{"formula": "TiF4/NiSi(010), clean surface, Pnma setting (b shortest)", "case": "molecular adsorption, coverage 0.89 nm⁻²", "xc": "rev-vdW-DF2", "remark": "may include a relaxation of the slab itself; partly dissociated, with a bond stretched by over 18%; the thin slab distorts; the surface is metastable, as it has a lower form", "shortest bond from adsorbate Ti to surface Si [Å]": 2.55}
{"formula": "Ti(CH3CH(CH3)O)3(CH3C(CH3)O) adsorbed on Si/Ti-terminated C54-TiSi2(131) (axes a < b < c)", "xc": "rev-vdW-DF2", "shortest bond from adsorbate Ti to surface Si [Å]": 2.61, "shortest bond from adsorbate Ti to surface Ti [Å]": 3.02, "shortest bond from adsorbate O to surface Ti [Å]": 1.99, "shortest bond from adsorbate C to surface Si [Å]": 1.95, "longest C-C bond length within the adsorbate [Å]": 1.53, "longest Ti-O bond length within the adsorbate [Å]": 2.10}
{"formula": "Ti(cyclo[CCHCHCHCH]) adsorbed on Si-terminated TiSi(210) (axes b < c < a)", "xc": "rev-vdW-DF2", "shortest bond from adsorbate Ti to surface Si [Å]": 2.41, "shortest bond from adsorbate Ti to surface Ti [Å]": 2.85, "shortest bond from adsorbate C to surface Si [Å]": 1.93, "shortest bond from adsorbate C to surface Ti [Å]": 2.45, "longest Ti-C bond length within the adsorbate [Å]": 2.40, "longest C-C bond length within the adsorbate [Å]": 1.46}